Calculations on AuBrRb₂ (R3̄m) with r2SCAN (remark: without LO-TO splitting) yield a maximum zone-center phonon frequency (no LO-TO splitting) of 90 cm-1.